Crystal & Symmetry & Case & Theory & Result \\
\hline
Zn3Mo2O9 & P21/m & Bi substituting for Mo (site 2 of 2), 1 in 4 & DFT-LDA & net spin magnetisation per cell 0.975 μB; highest spin magnetic moment among all atomic sites 0.203 μB \\
GaNi4Zr & No. 216 & lead-on-gallium substitution (Pb_Ga), 1 in 4 & r2SCAN+SOC & DOS within ~0.4 eV of EF 0.812 states/eV per atom \\